r²SCAN gives LaNiGeSi [Cmcm, No. 63] a unscreened plasma energy of free electrons of 4.32 eV, a least unscreened plasma energy over polarisations of 3.54 eV, a lowest plasmon of 15.30 eV, a sunlight absorbed by an opaque piece of 47 %, a daylight through a 10 nm film of 28 % and a width of hyperbolic range of 0.00 eV.
r²SCAN gives SrIr₃B₂ [P6/mmm, No. 191] a unscreened plasma energy of free electrons of 4.05 eV, a least unscreened plasma energy over polarisations of 3.94 eV, a lowest plasmon of 15.85 eV, a sunlight absorbed by an opaque piece of 52 %, a daylight through a 10 nm film of 30 % and a width of hyperbolic range of 0.00 eV.
r²SCAN predicts that CoPt₃ [P6̄m2, No. 187] has a unscreened plasma energy of free electrons of 7.06 eV, a least unscreened plasma energy over polarisations of 5.24 eV, a plasmonic quality −ε1/ε2 at 633 nm of 0.62, a sunlight absorbed by an opaque piece of 27 %, a daylight through a 10 nm film of 18 % and a width of hyperbolic range of 0.00 eV.
r²SCAN gives La2Ga3Al3 [P-6m2] a unscreened plasma energy of free electrons of 3.58 eV, a least unscreened plasma energy over polarisations of 2.64 eV, a lowest plasmon of 13.38 eV, a plasmonic quality −ε1/ε2 at 633 nm of 0.31, a sunlight absorbed by an opaque piece of 38 % and a daylight through a 10 nm film of 18 %.
r²SCAN predicts that ScMgGa [P6₃/mmc, No. 194] has a unscreened plasma energy of free electrons of 3.33 eV, a least unscreened plasma energy over polarisations of 3.02 eV, a lowest plasmon of 13.34 eV, a plasmonic quality −ε1/ε2 at 633 nm of 0.15, a sunlight absorbed by an opaque piece of 46 % and a daylight through a 10 nm film of 34 %.
r²SCAN gives YZr4Ir5 [P4/mmm] a unscreened plasma energy of free electrons of 5.09 eV, a least unscreened plasma energy over polarisations of 2.35 eV, a lowest plasmon of 11.63 eV, a plasmonic quality −ε1/ε2 at 633 nm of 0.16, a sunlight absorbed by an opaque piece of 40 % and a daylight through a 10 nm film of 39 %.
r²SCAN predicts that Zr₆Co₂Ag [Immm, No. 71] has a unscreened plasma energy of free electrons of 1.72 eV, a lowest plasmon of 15.69 eV, a plasmonic quality −ε1/ε2 at 633 nm of 0.12, a sunlight absorbed by an opaque piece of 40 %, a daylight through a 10 nm film of 23 % and a width of hyperbolic range of 0.00 eV.
r²SCAN gives La2Pd3SnGe4 [P-4m2] a unscreened plasma energy of free electrons of 3.90 eV, a least unscreened plasma energy over polarisations of 1.82 eV, a lowest plasmon of 13.42 eV, a sunlight absorbed by an opaque piece of 43 %, a daylight through a 10 nm film of 24 % and a width of hyperbolic range of 0.00 eV.
r²SCAN predicts that La2Ir4GaAs3 [P-4m2] has a unscreened plasma energy of free electrons of 3.38 eV, a least unscreened plasma energy over polarisations of 2.51 eV, a lowest plasmon of 16.22 eV, a sunlight absorbed by an opaque piece of 50 %, a daylight through a 10 nm film of 31 % and a width of hyperbolic range of 0.00 eV.
r²SCAN gives Pt₉ZnSn₂ [P4/mmm, No. 123] a unscreened plasma energy of free electrons of 2.81 eV, a least unscreened plasma energy over polarisations of 2.05 eV, a lowest plasmon of 22.72 eV, a sunlight absorbed by an opaque piece of 39 %, a daylight through a 10 nm film of 10 % and a width of hyperbolic range of 0.00 eV.
r²SCAN predicts that PdGa₄Al [I4/mcm, No. 140] has a unscreened plasma energy of free electrons of 4.65 eV, a least unscreened plasma energy over polarisations of 3.48 eV, a lowest plasmon of 15.00 eV, a plasmonic quality −ε1/ε2 at 633 nm of 0.23, a sunlight absorbed by an opaque piece of 30 % and a daylight through a 10 nm film of 9 %.
r²SCAN gives YCoIrB₂ [I4̄m2, No. 119] a unscreened plasma energy of free electrons of 4.60 eV, a least unscreened plasma energy over polarisations of 4.08 eV, a lowest plasmon of 15.33 eV, a sunlight absorbed by an opaque piece of 49 %, a daylight through a 10 nm film of 32 % and a width of hyperbolic range of 0.00 eV.
r²SCAN predicts that Ti₆Ir₇Al₁₆ [Fm3̄m, No. 225] has a unscreened plasma energy of free electrons of 2.49 eV, a sunlight absorbed by an opaque piece of 45 %, a daylight through a 10 nm film of 20 % and a mean interband ε2 from 800 to 2500 nm of 29.
r²SCAN gives LaMgPd₄Sb₂ [R3̄m, No. 166] a unscreened plasma energy of free electrons of 4.02 eV, a least unscreened plasma energy over polarisations of 1.93 eV, a lowest plasmon of 12.50 eV, a plasmonic quality −ε1/ε2 at 633 nm of 0.26, a sunlight absorbed by an opaque piece of 45 % and a daylight through a 10 nm film of 40 %.
r²SCAN predicts that Ca₂Ir [C2/m, No. 12] has a unscreened plasma energy of free electrons of 2.64 eV, a least unscreened plasma energy over polarisations of 1.97 eV, a lowest plasmon of 9.63 eV, a sunlight absorbed by an opaque piece of 51 %, a daylight through a 10 nm film of 37 % and a width of hyperbolic range of 0.00 eV.
r2SCAN+rVV10 predicts that La₂Si₂I [Imma, No. 74] has a unscreened plasma energy of free electrons of 2.71 eV, a least unscreened plasma energy over polarisations of 1.15 eV, a lowest plasmon of 14.58 eV, a sunlight absorbed by an opaque piece of 58 %, a daylight through a 10 nm film of 40 % and a width of hyperbolic range of 0.41 eV.